DFT results

According to SevenNet-l3i5 (machine-learned potential), a neutral Ir interstitial in Sr2IrCu3Ga4 (P-4m2) (30-atom cell, from the pure elements) has a ΔE_f of 1.1 eV.
According to rMS-RPBEl, GeTiTe3 (R-3, No. 148) has a DOS within ~0.2 eV of E_F of 0.616 states/eV per atom and a maximum site-projected spin moment of 0.511 Bohr magnetons.
According to HSE, the V4GaGeC2 (11-20) surface (P-6m2, No. 187) (7.3 Å thick layer) has a calculated E_gap of 0.0 eV.
According to OFR2, RuNi4Si10 (R-3m, No. 166) has a DOS within ~0.4 eV of E_F of 0.267 states/eV per atom.
According to GGA-PBEsol, a neutral gallium-on-palladium antisite defect (site 1 of 3) in La2Pd3NiGa2 (P3m1, No. 156) (32-atom supercell) has a DOS within ~0.4 eV of E_F of 0.621 states/eV per atom.
According to r²SCAN, Cr3PtN (Pm-3m, No. 221) (remark: not the ground state; doubtful) has a DOS within ~0.4 eV of E_F of 1.218 states/eV per atom.
At the GGA-PBEsol level, the (001) surface of AmI2 (P21/c) (11.4 Å film) shows an average nearest-neighbor distance ⟨d_NN⟩ of 3.104 Å, a film thickness t from the outermost nuclear positions of 10.91 Å and a minimum interatomic distance of 3.009 Å.
At the HSE level, Zr2PdGa (P4/mmm, No. 123) shows a second-order elastic constant C33 of 188.6 GPa, a second-order elastic constant C44 of 66.62 GPa and a Hill-averaged Poisson ratio of 0.371.
At the HSE level, the NiAuIn4 (101) surface (P4/mmm, No. 123) (14.6 Å thick layer) shows a DOS within ~0.2 eV of E_F of 0.368 states/eV per atom.
According to HISS, the Sn4SbP2 (10-11) surface (R-3m, No. 166) (10.5 Å thick layer) has a calculated E_gap of 0.0 eV.
According to r2SCAN+SOC, the CuSn4 (101) surface (P4/nbm, No. 125) (4.3 Å thick layer) has a surface energy of 0.4 J m⁻².
At the r2SCAN+D4+SOC level, a neutral In vacancy (site 1 of 3) in In3Al5P6Sb2 (Cm) (48-atom cell) shows a DOS within ~0.4 eV of E_F of 0.166 states/eV per atom.
At the LDA level, ordered Mg0.2Cd0.4Hg0.4Te (R3m, No. 160) (remark: doubtful: the gap is so narrow that the bands may be crossed or inverted) shows a calculated direct gap E_g,dir of 0.123 eV.
At the HSE level, the SrIrZn2 (10-10) surface (R-3m, No. 166) (9.9 Å thick layer) (remark: doubtful: it includes the strain energy of another functional's geometry) shows a surface energy of 1.2 J m⁻².
According to WC, the (11-20) surface of HfZrO (P3m1) (4.8 Å film) (remark: doubtful: it includes the strain energy of another functional's geometry) has a surface energy of 2.1 J m⁻².
According to GGA-PBEsol, PtNi14Cu (Amm2) has a DOS within ~0.4 eV of E_F of 1.525 states/eV per atom, a spin polarisation near the Fermi level of -61.27 % and a maximum site-projected spin moment of 0.690 Bohr magnetons.